## amorphous HfO2 on amorphous In3GaZn2O8, added Al atom (bonded to 5 O at 1.81 to 2.00 Å; 1.3 Å into the amorphous In3GaZn2O8 from the interface) at Al on In's site with added H (charge +1; 0.6 Å into the amorphous In3GaZn2O8 from the interface) in a stack
HSE06 results
remark: one small model of the interface
ground-state Al partial charge from intrinsic atomic orbitals: 1.19 e

## Al2O3/Si(001) stack, Al atom (bonded to 5 O at 1.86 to 1.98 Å; 1.8 Å from the defect's centre; 4.8 Å into the amorphous Al2O3 from the interface) at an O vacancy (charge 0; 4.3 Å into the amorphous Al2O3 from the interface) in a stack
HSE06 results
remark: one small model of the interface
ground-state Al partial charge from intrinsic atomic orbitals: 1.12 e

## Al2O3 on Al0.25Ga0.75N(0001), Al atom (bonded to 3 N at 1.87 to 1.93 Å; 1.9 Å from the defect's centre; 3.5 Å into the Al0.25Ga0.75N from the interface at the Ga face (0001) of Al0.25Ga0.75N) at an N vacancy (charge 0; spin moment 1 μB; 4.0 Å into the Al0.25Ga0.75N from the interface at the Ga face (0001) of Al0.25Ga0.75N) in a stack
HSE06 results
remark: one small model of the interface; the glass has partly ordered
ground-state Al partial charge from intrinsic atomic orbitals: 0.90 e

## amorphous Al2O3 on amorphous SiO2, Al atom (bonded to 1 H at 1.65 Å and 3 O at 1.71 to 1.74 Å; bonded to the added H; 2.3 Å into the amorphous Al2O3 from the interface) at an O vacancy with added 2 H (charge +2; 3.0 Å into the amorphous Al2O3 from the interface) in a stack
HSE06 results
remark: one small model of the interface
ground-state Al partial charge from intrinsic atomic orbitals: 1.25 e